Compound  Space group  System  Theory  Remark  Result
monoclinic zirconia  P2₁/c  F dopant on an O site paired with a Ga dopant on a Zr site, charge -1, spin 1/2, on the O site with 3 Zr at a mean 2.09 Å, about C1 symmetry, nucleus: Zr with 7 O at 2.03 to 2.30 Å, 3.44 Å from the atom with the most spin  r2SCAN on HSE06 geometries  this charge is never the stable one; the isotropic part is numerically unsure by about 3 MHz; the isotropic part lacks core polarization; in a test radical the isotropic part was over 25% off the all-electron value  isotropic ⁹¹Zr hyperfine coupling a 5.10 MHz
the reaction AlHI* → AlI* + H* on Al/Cu-terminated η2-CuAl(001) (axes b < c < a)  -  -  harmonic transition-state theory on optB88-vdW//rev-vdW-DF2  the same calculation in rev-vdW-DF2 missed its lab check on barriers  log10 of the forward rate constant in s⁻¹ (200 °C) 6.3; log10 of the forward rate constant in s⁻¹ (300 °C) 7.5; log10 of the forward rate constant in s⁻¹ (400 °C) 8.5; log10 of the backward rate constant in s⁻¹ (300 °C, per site at unit coverages) 7.8
vacant O site with 2 of the surrounding O atoms replaced by 2 N near the SiO₂/InGaZnO₄ interface (both amorphous, model 2)  -  at a depth of 2.3 Å in amorphous InGaZnO₄ from interface 1  HSE06  one site in one model; one charge is only metastable; the glass itself may hold the carrier; involves a charge at which two N have bonded as N2 or its anion; the defect moves or rebonds away from this site; a nearby site is lower; a lower state of another sort isn't counted; includes a wider rearrangement of the stack; an unsure charge correction; its depth differs with its charge; this method missed its lab check  transition level above valence band of amorphous InGaZnO4 (+5/+4) 3.55 eV
hydroxyl-covered anatase TiO₂(001) with a terminal OH density of 4.7 × 10¹⁴ cm⁻²  -  C atom (in C10H31N5Ta; bonded to 3 H and N; one of 10 alike) of reacted Ta(NMe2)5 (turned into C10H31N5Ta (with H from the slab, on O)), coverage 0.78 × 10¹⁴ cm⁻²  HSE06 ΔSCF on r2SCAN+rVV10 geometries  its lab check passed, but had no case like this; the real surface's full reconstruction is left out; other products may be lower  core-level C 1s binding energy (from the vacuum level of the adsorbate-free surface, calibrated to one measured line) 290.70 eV
aqueous cleavage of the B-O bond of [BF3-OSiH3]⁻ (a cluster model of borosilicate glass) by acid hydrolysis with H3O⁺  -  direct reaction in 1 M etchant without forming an adduct, 3 extra explicit solvent waters  ωB97M-V/SMD//B3LYP-D4  this method missed its lab check  gas-phase electronic part of the Gibbs energy barrier at 25 °C -381.4 kJ/mol; continuum solvation part of the Gibbs energy barrier at 25 °C 433.1 kJ/mol; zero-point part of the Gibbs energy barrier at 25 °C 2.2 kJ/mol; thermal enthalpy part of the Gibbs energy barrier at 25 °C 4.0 kJ/mol; entropic (-TΔS) part of the Gibbs energy barrier at 25 °C 42.5 kJ/mol
Al-terminated NiAl(100) slab with C substituted at one Al site 2.9 Å below the surface  -  -  RPBE on rescaled rev-vdW-DF2 geometries  the same calculation in rev-vdW-DF2 missed its lab check on pure metals; the clean slab may be magnetic; metastable, as a structure with a displaced host atom lies lower  substitution energy (C taken from gaseous CH4 minus 2 H2, Al returned to solid Al) 5.14 eV
β-Si3N4(0001) with 6.0 NH2 and 6.0 NH per nm²  -  band of the symmetric N-H stretch of NH2 bonded to Hf (one mode per cell) at the reacting site before the step N-Hf(NH2)(NEtMe)2* + NH3 → N-Hf(NH2)2(NEtMe)* + HNEtMe (earlier: Hf(NEtMe)4 binds at N-H and loses NEtMe as HNEtMe, then NH3 replaces the grafted group's NEtMe with NH2, releasing HNEtMe), 1.5 nm² cell  r2SCAN+rVV10  not checked against measurements  infrared intensity (per cell, field normal to the surface) 1.1 km/mol
N on O's site in amorphous Ga-Zn oxide (Ga:Zn = 1:1)  -  at an O site originally bonded to Ga at 1.86 Å, Ga at 1.87 Å, Zn at 1.93 Å  r2SCAN  a learned potential made the glass; not checked against measurements, and a related check on crystals missed; the RPA puts such levels lower in energy; one site in one model  transition level below conduction band (+1/-1) 1.49 eV